LAK on r2SCAN geometries run on amorphous multicomponent oxide with In, Ga and Zn cations in a mole ratio of 2:1:1, O atom (bonded to 1 In, 1 Ga and 2 Zn; 2.36 Å from the defect) at an O vacancy (charge 0; the missing O was bonded to 2 In and 2 Zn; nearest metals In at 1.3 Å, In at 1.8 Å, Zn at 2.3 Å, Zn at 2.7 Å and Ga at 3.5 Å) (remark: such values missed their lab check; a learned potential made the glass; includes a lasting rearrangement of the glass) finished: ¹⁷O quadrupole coupling constant (C_Q) = -3.15 MHz
HSE06 on r2SCAN geometries run on amorphous InGaZnO4, O atom (bonded to 3 In and 1 Ga; 3.38 Å from the defect) at an O vacancy holding one H (charge -1; as H on metal; the missing O was bonded to 2 Ga and 1 Zn; nearest metals In at 2.0 Å, In at 2.1 Å, In at 2.4 Å, Ga at 2.8 Å and Ga at 3.5 Å) (remark: such values missed their lab check; a learned potential made the glass; it may ionize in a larger cell; metals trap two of the electrons, and in HSE06 such forms are almost never as stable as charge +1) finished: ¹⁷O quadrupole coupling constant (C_Q) = -2.45 MHz